Computed values

Calculations on an ordered monolayer of the thiol C6H5F9S (R-SH → RS* + ½ H2, R = 1H,1H,2H,2H-perfluorohexyl) on bare RuAl(110) with BEEF-vdW on rev-vdW-DF2 geometries (remark: not checked against measurements; r2SCAN+rVV10's magnetism here may be an artefact; a small difference, which magnifies errors) yield a differential reaction energy per molecule from 2.28 to 2.66 molecules/nm² (negative = favorable) of -3.0 eV and a differential reaction energy per molecule from 2.66 to 3.19 molecules/nm² (negative = favorable) of -2.5 eV. With rev-vdW-DF2, we obtain for an ordered monolayer of the amine C10H6F17N (R-NH2 → RNH2*, R = 1H,1H,2H,2H-perfluorodecyl) on bare Pd(111) substrate (remark: not checked against measurements; r2SCAN+rVV10's magnetism here may be an artefact; a small difference, which magnifies errors) a differential reaction energy per molecule from 2.54 to 3.05 molecules/nm² (negative = favorable) of -0.8 eV and a differential reaction energy per molecule from 3.05 to 3.81 molecules/nm² (negative = favorable) of -1.4 eV. Calculations on an ordered monolayer of the carboxylic acid C13H26O2 (R-COOH → RCOO* + ½ H2, R = dodecyl) on bare Al(111) with optB88-vdW on rev-vdW-DF2 geometries (remark: not checked against measurements; a thicker slab binds a little more weakly; a small difference, which magnifies errors) yield a differential reaction energy per molecule from 3.63 to 4.15 molecules/nm² (negative = favorable) of -3.4 eV and a differential reaction energy per molecule from 4.15 to 4.84 molecules/nm² (negative = favorable) of -3.1 eV. Calculations on an ordered monolayer of the amine C18H39N (R-NH2 → RNH2*, R = octadecyl) on pristine NiAl(110) with BEEF-vdW on rev-vdW-DF2 geometries (remark: not checked against measurements; a small difference, which magnifies errors) yield a differential reaction energy per molecule from 3.46 to 4.33 molecules/nm² (negative = favorable) of -1.7 eV. Calculations on an ordered monolayer of the alcohol C12H26O (R-OH → RO* + ½ H2, R = dodecyl) on bare Ir(111) substrate with optB88-vdW on rev-vdW-DF2 geometries (remark: not checked against measurements; a thicker slab probably binds a little more strongly; a small difference, which magnifies errors) yield a differential reaction energy per molecule from 3.93 to 4.49 molecules/nm² (negative = favorable) of -1.1 eV and a differential reaction energy per molecule from 4.49 to 5.24 molecules/nm² (negative = favorable) of -0.8 eV. With rev-vdW-DF2, we obtain for an ordered monolayer of the alkyne C6H10 (R-C≡CH → RCC* + ½ H2, R = butyl) on bare Au(111) substrate (remark: not checked against measurements; without the herringbone reconstruction; a small difference, which magnifies errors) a differential reaction energy per molecule from 3.92 to 4.58 molecules/nm² (negative = favorable) of 0.2 eV and a differential reaction energy per molecule from 4.58 to 5.49 molecules/nm² (negative = favorable) of 0.2 eV. With rev-vdW-DF2, we obtain for an ordered monolayer of the phosphonic acid C4H11O3P (R-PO(OH)2 → RPO3H* + ½ H2, R = butyl) on bare Ti(0001) substrate (remark: not checked against measurements; r2SCAN+rVV10's magnetism here may be an artefact; a small difference, which magnifies errors; at one density or more, without spin, though the layer may be magnetic; at one density or more, a packing that reacted further is lower, so the layer may not last) a differential reaction energy per molecule from 3.37 to 3.85 molecules/nm² (negative = favorable) of -3.5 eV. Calculations on an ordered monolayer of the carboxylic acid C12H24O3 (R-COOH → RCOO* + H*, R = 11-hydroxyundecyl, H* on a surface anion) on bare rutile SnO2(110) with BEEF-vdW on rev-vdW-DF2 geometries (remark: not checked against measurements; sensitive to the slab's thickness; a small difference, which magnifies errors; at one density or more, not every molecule is bonded to the surface; at one density or more, protons moved, so the layer isn't quite the equation's product) yield a differential reaction energy per molecule from 3.11 to 4.66 molecules/nm² (negative = favorable) of -1.2 eV.